According to DD-r2SCAN, aluminum on the nitrogen site (Al_N) in wurtzite AlN (net spin 2 μB at charge +2 and 3 μB at charge +1) (remark: such values missed their lab check) has a vertical emission energy for radiative electron capture at charge state +2 of 2.03 eV, an E_opt (vertical), electron photoionization to the conduction band from charge +1 of 4.55 eV, a vertical emission energy for radiative hole capture at charge state +1 of 2.09 eV and a vertical optical transition energy for hole ionization at q = +2 of 4.62 eV.
At the transition-state theory with Eckart tunneling on r2SCAN-D4//ωB97X-D3(BJ) level, the gas-phase protolysis SiH(N(CH3)2)3 + HCOOH → SiH(N(CH3)2)2(OCHO) + HN(CH3)2 (remark: the same calculation in ωB97M-V missed its lab check on rates; overstated, as the saddle lies below the reactants) shows a log10 k_HPL at 100 °C (k in cm³/molecule/s) of -11.3, a log10 k_HPL at 200 °C (k in cm³/molecule/s) of -12.2, a log10 k_HPL at 300 °C (k in cm³/molecule/s) of -12.7 and a log10 k_HPL at 400 °C (k in cm³/molecule/s) of -13.0.